Crystal & Symmetry & System & Functional & Remark & Result \\
\hline
bare (111) face of copper & - & reaction BuCHCH2 → C6H11* + H* (by C-H scission; BuCHCH2 = 1-hexene), 0.88 nm² periodic slab, gas held at 10 Pa & transition-state theory on optB88-vdW//r2SCAN+rVV10 & r2SCAN+rVV10 missed its lab check on sticking probabilities; assumes that the H is carried off & common logarithm of the net per-site reaction rate in s⁻¹ at 150 °C, competition from other reactions ignored -3.2; common logarithm of the net per-site reaction rate in s⁻¹ at 250 °C, competition from other reactions ignored -2.7; common logarithm of the net per-site reaction rate in s⁻¹ at 350 °C, competition from other reactions ignored -2.3; common logarithm of the net per-site reaction rate in s⁻¹ at 450 °C, competition from other reactions ignored -2.0 \\
interstitial N at the coincidence interface of Si-terminated NiSi2(111) with Ti-terminated TiN(111) & - & areal solute density 1/0.88 nm⁻², commensurate 7:12 surface cells, θ = 10.9°, ε(TiN) = -2.8%, -2.8% & r2SCAN & not checked against measurements; an idealized interface, with no sites tried inside the TiN; the conductor would break within itself first & free-surface segregation energy from an interstitial site in bulk NiSi$_{2}$ (negative if bound), solute on the NiSi$_{2}$ fracture surface -0.71 eV \\
surface reaction CHCC* + O* ⟶ CCC* + OH* on the Mo(111) slab & - & - & rev-vdW-DF2 & not checked against measurements & reaction energy E$_{rxn}$, non-interacting separate adsorbates 1.20 eV \\
gas-phase reaction PH → P + H & - & - & a collision-limit estimate on CCSD(T)//PBE0-D3(BJ) & not checked against measurements & upper bound on log10(k∞/s⁻¹) at 200 °C -17.3; upper bound on log10(k∞/s⁻¹) at 300 °C -11.7; upper bound on log10(k∞/s⁻¹) at 400 °C -7.7 \\
dissociative ionization of gaseous Sb(SiH$_{3}$)$_{3}$ to Sb(SiH$_{3}$)$_{2}$⁺ + SiH$_{3}$ + 2e⁻ by electron impact & - & - & B2GP-PLYP-D3(BJ)//ωB97X-D3(BJ) & not checked against measurements & thermochemical onset at 0 K 10.50 eV \\
dissociation of adsorbed SiCl$_{2}$I into SiClI* and Cl* on Si-terminated NbSi$_{2}$(10-12) & - & - & r2SCAN+rVV10//rev-vdW-DF2 & not checked against measurements & reaction energy E$_{rxn}$, non-interacting separate adsorbates -0.40 eV \\
amorphous Al$_{2}$O$_{3}$ on an amorphous InGaZnO$_{4}$ substrate & - & Al atom (bonded to 3 O at 1.75 to 1.78 Å and 1 N at 1.83 Å; bonded to the added N; 0.5 Å into the amorphous Al2O3 from the interface) at an O vacancy with added N (charge 0; spin moment 1 μB; 0.6 Å into the amorphous InGaZnO4 from the interface) in a stack & r2SCAN ΔSCF on HSE06 geometries & atoms' shifts narrowly missed their lab check; one small model of the interface; the mean of any spin-split line; the frozen core made Al's shifts 12% off in test molecules & Al 2p BE shift vs. the same atom without the defect -0.23 eV \\
adsorbate-free Ru (0001) facet & - & Cl atom (in Cl4Ta; bonded to Ta) of the adsorbed product of the step TaCl5 → TaCl4* + Cl*, 0.99 nm⁻² coverage & r2SCAN on r2SCAN+rVV10 geometries & the product may have lower forms & ground-state Bader charge of Cl -0.56 e; Bader charge of Cl with the core hole (hole charge included) 0.03 e; extra electrons in the adsorbate's Bader volumes with the core hole relative to the ground state (overestimate of charge transfer) 0.76 \\
TiN(100) (clean surface) & - & reaction PhSH → SPh* + H* (by S-H scission, with the H going to the surface's N; PhSH = benzenethiol), 1.16 nm² supercell & r2SCAN+rVV10 & - & Bader partial charge on the reacting Ti atom in the transition-state structure 1.85 e; Bader partial charge on the reacting N atom in the transition-state structure -1.75 e; Bader partial charge on the reacting S atom in the transition-state structure -0.26 e; Bader partial charge on the reacting H atom in the transition-state structure 0.23 e \\
the reaction Co(CO)2* → Co(CO)* + CO* on Al/Co-terminated CoAl(110) & - & - & optB88-vdW//rev-vdW-DF2 & this method puts whole depositions too far uphill & reaction energy E$_{rxn}$, non-interacting separate adsorbates 0.09 eV \\
atomic N on the hydroxylated monoclinic ZrO$_{2}$(-111) surface carrying 4.5 bridging OH groups per nm² & - & adsorbate density 0.75 nm^-2 & r2SCAN+rVV10 & not checked against measurements & adsorption energy, negative when adsorption is favourable -1.58 eV; adsorption energy relative to ½ N$_{2}$ 3.22 eV \\
ZnEt2 adsorbed on a free sheet of graphene & - & undissociated, 0.77 molecules/nm² & r2SCAN+rVV10 & - & Bader net charge on the adsorbed molecule or its fragments 0.00 e; change in surface work function due to the adsorbate 0.05 eV \\
the gas-phase dissociative electron attachment e⁻ + SnH2(OH) → SnH(OH) + H⁻ & - & - & CCSD(T)//ωB97X-D3(BJ) & not checked against measurements & thermochemical onset at 0 K 0.75 eV \\
C dangling bond (backed by three C, a C on a Si site of the top layer) with N in place of the C near the interface of SiO2 on the polar faces of 4H-SiC (model 4) & - & in the 4H-SiC, 1.1 Å away from interface 1 with SiO$_{2}$, Si face (0001) & TASK & one site in one model; the same calculation in HSE06 missed its lab check & (+1/0) charge transition level above the VBM of 4H-SiC 0.45 eV; (0/-1) charge transition level above the VBM of 4H-SiC 2.69 eV \\
H diffusing outward at the Pd(111) surface & - & 1.7 × 10¹⁴ H atoms/cm², from the preferred site 2.15–4.3 Å deep to the preferred subsurface site in the top 2.15 Å, tunneling not included & r2SCAN+rVV10 + harmonic transition-state theory on rescaled rev-vdW-DF2 geometries and vibrations & - & decadic logarithm of the 200 °C rate coefficient in s⁻¹ 9.7; decadic logarithm of the 300 °C rate coefficient in s⁻¹ 10.1; decadic logarithm of the 400 °C rate coefficient in s⁻¹ 10.4 \\
adsorbate-free Rh (111) facet & - & N atom (bonded to O and N, and to Rh of the surface) of intact adsorbed N2O, 1.01 nm⁻² coverage & RPBE ΔSCF on r2SCAN+rVV10 geometries & at best metastable, as a reacted form is lower & N 1s binding energy (referenced to the Fermi level, calibrated to one measured line) 400.85 eV \\
a-HfO$_{2}$ with an OH site density of 6.7 sites/nm² & - & HfCl4 adsorbed on a full inhibitor layer of trimethoxy(phenyl)silane (bound by SiPh(OMe)3 + H* → SiC8H11O2* + CH4O; 2.5 per nm²), less one molecule per cell,, 1.19 nm² periodic slab, gas held at 10 Pa & transition-state theory on optB88-vdW//r2SCAN+rVV10 & not checked against measurements; one patch of a glass that a learned potential made; the reference layer relaxed to a lower form; with estimated vibrations & log10 θ$_{eq}$ of the intact molecule at 250 °C, neglecting reactions 0.0 \\
non-crystalline In–Ga–Zn oxide with [In]:[Ga]:[Zn] = 3:1:2 & - & H atom (of a hydroxyl; nearest O at 0.984 and 1.99 Å; its O has Zn at 2.09 Å (which has 4 O), In at 2.20 Å (5 O), In at 2.33 Å (6 O)) at interstitial H (charge -1; as a hydroxyl; nearest metals Zn at 2.3 Å, Zn at 2.5 Å, In at 2.8 Å, In at 2.8 Å and Zn at 2.9 Å) & r2SCAN & such values missed their lab check, which had only other elements; a learned potential made the glass; it may ionize in a larger cell; metals trap two of the electrons, and in HSE06 such forms are almost never as stable as charge +1 & electric quadrupole coupling constant C_Q of the ²H nucleus 0.244 MHz; electric-field-gradient (EFG) asymmetry η 0.02 \\
the aqueous cleavage of the Si-O bond of Si(OH)2-O in the ring Si(OH)2O(SiH2O)3 (a cluster model of SiO2) by HF & - & 3 further explicit waters, etchant at 1 mol/L, associative path & B3LYP-D4/C-PCM & this method missed its lab check & ΔG at 25 °C from the lower to the upper of the two points defining the ωB97M-V barrier 60.4 kJ mol⁻¹ \\
gas-phase dissociation Ni(CO)3(NCMe)⁺ → Ni(CO)2(NCMe)⁺ + CO & - & NCMe: acetonitrile & ωB97M-V//ωB97X-D3(BJ) & not checked against measurements; far from the other functionals; the double hybrid and the other functionals disagree & D(0 K) 0.60 eV \\
non-crystalline In–Ga–Zn oxide with [In]:[Ga]:[Zn] = 5:1:3 & - & In atom (neighbours O at 2.09, 2.18, 2.27, 2.28 and 2.40 Å; H at 1.78 Å; nearest metal Zn at 2.92 Å; 1.78 Å from the defect) at interstitial H (charge -1; as H on metal; nearest metals In at 1.8 Å, Zn at 1.9 Å, In at 2.7 Å, Zn at 2.8 Å and Zn at 3.6 Å) & r2SCAN & such values missed their lab check, which had only other elements; a learned potential made the glass; usually not the lowest form at this charge & ¹¹⁵In nuclear quadrupole coupling constant (C_Q) -358 MHz; electric-field-gradient (EFG) asymmetry η 0.58 \\
InGaZnO4 & P2/m & Co on Ga's site, Ga and Zn ordered in rows, charge +1, spin 3/2, about Cs symmetry, nucleus: Co with 5 O at 1.84 to 1.96 Å, part of the defect and with the most spin & PBEsol on HSE06 geometries & not checked against measurements; the ground state is unsure; the sign means little, as η is near 1 & C$_{Q}$(⁵⁹Co) 85.6 MHz \\
the reaction B2* → 2 B* on Al/Sc-terminated Al3Sc(111) & - & - & harmonic transition-state theory on rev-vdW-DF2 & this method missed its lab check on barriers; the surface itself rearranges; an adsorbed atom has sunk below the surface; the saddle has no imaginary mode on a rigid slab & log10(k$_{1}$/s⁻¹), forward step, T = 200 °C -15.8; log10(k$_{1}$/s⁻¹), forward step, T = 300 °C -10.7; log10(k$_{1}$/s⁻¹), forward step, T = 400 °C -7.1; log10 of the reverse rate constant in s⁻¹ at 300 °C, per site at unit coverages -3.4 \\
a-Ta$_{2}$O$_{5}$ with an OH site density of 4.7 sites/nm² & - & reaction O-H* + MoO2Br2 → O-MoOBr2(OH)*, 1.27 nm² periodic slab, gas held at 10 Pa & transition-state theory on ωB97M-V//r2SCAN+rVV10 & r2SCAN+rVV10 missed its lab check on sticking probabilities; a higher saddle may lie on the way; includes a surface proton's move; one patch of a glass that a learned potential made; other bonds change too; the slab has a lower form; with estimated vibrations & log10 of the forward rate constant from the adsorbed state (s⁻¹) at 250 °C 9.9 \\